Simulation summary

a-Ga-Zn-O (cation ratio Ga:Zn = 1:5), O atom (bonded to 4 Zn; 3.55 Å from the defect) at interstitial H (charge -1; as a hydroxyl; nearest metals Zn at 2.5 Å, Zn at 2.6 Å, Zn at 2.7 Å, Zn at 3.0 Å and Zn at 3.0 Å) by HSE06 on r²SCAN geometries (remark: such values missed their lab check; a learned potential made the glass; it may ionize in a larger cell; metals trap two of the electrons, and in HSE06 such forms are almost never as stable as charge +1) => quadrupole coupling C_Q of ¹⁷O 2.87 MHz
a-Ga-Zn-O (cation ratio Ga:Zn = 1:1), O atom (bonded to 2 Ga and 1 Zn; 3.21 Å from the defect) at interstitial H (charge -1; as a hydroxyl; nearest metals Ga at 2.5 Å, Ga at 2.5 Å, Zn at 2.5 Å, Zn at 2.6 Å and Zn at 2.8 Å) by LAK on r²SCAN geometries (remark: such values missed their lab check; a learned potential made the glass; metals trap two of the electrons, and in HSE06 such forms are almost never as stable as charge +1) => quadrupole coupling C_Q of ¹⁷O 5.26 MHz